Q: What does HSE give for carbon at the phosphorus position (C_P) in SrZnPF in P4/nmm, no. 129 (remark: further charges may be stable)?
A: The transition level above valence band (0/-1) is 0.56 eV and the transition level below conduction band (0/-1) is 1.15 eV.

Q: What does DD-RSH-CAM give for Li on Mg's site in MgZn3S4 in I-42m?
A: The transition level above valence band (+1/-1) is 0.91 eV and the transition level below conduction band (+1/-1) is 3.50 eV.